Calculated properties

GdCuSTe [R-3m, rhombohedral] by PBEsol => unit-cell edge length a 4.379 angstrom, lattice parameter c 33.35 angstrom, D_calc 6.846 g/cm3, mean nearest-neighbour (NN) spacing 2.644 angstrom, distance from sulfur to the closest atom in its first coordination shell 2.660 angstrom, d_max from S to its first coordination shell 2.817 angstrom
In2HfCl6 [P-3m1] by r2SCAN (remark: doubtful: it includes the strain energy of another functional's geometry) => heat of formation -1.6 eV atom⁻¹
C26H8F4N4S2 [P21/c], at 1 GPa by sX-LDA => calculated energy band gap 0.5 eV
In4P2BiSb [Pmm2, orthorhombic] by PET-OMat-S (machine-learned potential) => cell volume per atom 32 Å3/atom
InGa6As5Bi2 [Imm2, orthorhombic], +2.25% biaxial strain in the (001) plane by PET-MAD-S 1.6 (machine-learned potential) => energy relative to the unstrained structure 6.900 meV per atom, ⟨σ∥⟩ (tension positive) 1.863 GPa
IrTeBr [C2/m, monoclinic] by r2SCAN+D3(BJ) => heat of formation -0.4 eV atom⁻¹
MnFe5CoNi [Immm], -1.5% biaxial strain in the (001) plane by MEAM (force field) => energy relative to the unstrained structure 2.053 meV per atom, ⟨σ∥⟩ (tension positive) -1.743 GPa
CoIn2 [Fddd, orthorhombic] by r2SCAN (remark: doubtful: it includes the strain energy of another functional's geometry) => heat of formation 0.1 eV atom⁻¹
Hg8Te3Se5 [Cm] by rVV10 => cell volume per atom 32 Å3/atom
Sc3InAlN5 [R3m] by rev-vdW-DF2 => orientationally averaged effective hole mass (harmonic average) 0.601 m_0
Mn2CSb [P63/mmc, hexagonal] by r2SCAN => bulk modulus K 107 GPa
Mo3Ru4Zn [R-3m, rhombohedral] by r2SCAN => D_calc 10.95 g/cm3, mean nearest-neighbour (NN) spacing 2.596 angstrom, unit-cell edge length a 4.303 angstrom, lattice parameter c 21.50 angstrom, average distance from the Mo site to its first coordination shell 2.800 angstrom
RuRhCo6 [Pmm2, orthorhombic], -2% biaxial strain in the (001) plane by r2SCAN => average DOS within approximately ±0.2 eV of the Fermi level 0.934 states/eV per atom, spin polarisation near the Fermi level -32.07 %, maximum spin magnetic moment on a single atom 1.864 μ_B
Mg2Rh2Ga3 [C2/m, monoclinic] by PBEsol => average DOS within approximately ±0.2 eV of the Fermi level 0.341 states/eV per atom
Fe3Pd4Si [I4/mmm, tetragonal] by r2SCAN (remark: not the ground state) => maximum spin magnetic moment on a single atom 3.297 μ_B
Ru5CoNi2 [I4/mmm] by PBEsol => cell volume per atom 12 Å3/atom
potassium astatide [P63/mmc, hexagonal] by PBEsol => energy relative to the rock-salt phase 57.21 meV per atom
Hg3ZnTe4 [Pc, monoclinic] by Stillinger-Weber (force field) => vt (polycrystal) 1.446 km/s, Debye temperature from elastic wave velocities 151.9 K
CaSn2S3 [P-3m1, trigonal], at 1.5 GPa by r2SCANh+SOC => calculated minimum direct band gap 0.922 eV, median photon energy of the optical transitions 4.011 eV
CdSnSeTe [Amm2, orthorhombic] by rVV10 => average DOS within approximately ±0.2 eV of the Fermi level 0.389 states/eV per atom, average Fermi velocity 6.016 10⁵ m/s
PbCdSn2Se4 [Cmme, orthorhombic] by PET-MAD-S 1.6 (machine-learned potential) => vt (polycrystal) 1.911 km/s, Debye temperature from elastic wave velocities 212.1 K
lead monotelluride [P63/mmc, hexagonal], -2% uniaxial strain along [0001] by PBEsol0 (remark: doubtful) => onset of the high-absorption region (α ≥ 10/μm) 2.228 eV, reflectance R at λ = 589 nm 46.34 %, index of refraction at 589 nm 5.254, optical constant k at λ = 589 nm 0.231, index of refraction at 193 nm 0.753, optical constant k at λ = 193 nm 2.254 [measured: unstrained PbTe (rock salt, Fm-3m): refractive index = 5.7 (300 K)]
C8H7NS2 [P21, monoclinic] by HSE06+D3 => average distance from the S site to its first coordination shell 1.629 angstrom
Cu2ZnSiS2Se2 [Fmm2, orthorhombic], at 4 GPa by MS2 => orientationally averaged effective hole mass (harmonic average) 0.481 m_0
InGaPAs [Pmm2, orthorhombic], +1.6% biaxial strain in the (001) plane by HSE06 => calculated energy band gap 1.1 eV
Ta2Nb2Ni5 [Immm, orthorhombic], on the lattice of Ta2Nb2Ir5 by r2SCAN => mean nearest-neighbour (NN) spacing 2.662 angstrom, average distance from the Ni site to its 12 nearest neighbors 2.790 angstrom
Mn4SnSe8 [R-3m, rhombohedral], no spin by r2SCAN => average DOS within approximately ±0.4 eV of the Fermi level 1.527 states/eV per atom, total energy relative to the ferromagnetically initialized calculation 1974 meV per Mn atom
rhombohedral LaCuO3, +1% uniaxial strain along [11-20] by PET-MAD-S 1.6 (machine-learned potential) => energy relative to the unstrained structure 0.507 meV per atom, σ_uniaxial (tensile > 0) 1.476 GPa
Hf2Sn3S2Se8 [P3m1, trigonal], +3% biaxial strain in the (0001) plane by HSE06+D3 => calculated energy band gap 1.4 eV
CoPd5 [R32, rhombohedral], at 12 GPa by PBEsol => average DOS within approximately ±0.2 eV of the Fermi level 1.284 states/eV per atom, spin polarisation near the Fermi level -62.78 %, maximum spin magnetic moment on a single atom 2.114 μ_B, magnetocrystalline anisotropy per atom (positive favours an easy axis over an easy plane) -0.075 meV per atom, magneto-crystalline anisotropy energy (MAE) per volume (positive values favour an easy axis) -0.903 MJ/m³, orbital moment of the most magnetic element 0.110 μ_B
MgCN2 [R-3m], -3% uniaxial strain along [0001], other dimensions held by r2SCAN+rVV10 => orientationally averaged effective hole mass (harmonic average) 1.113 m_0, energy relative to the unstrained structure 13.42 meV per atom, σ_uniaxial (tensile > 0) -13.15 GPa
SrRh2SiGe [Fmm2, orthorhombic], Fmm2 order by r2SCAN => cell volume per atom 19 Å3/atom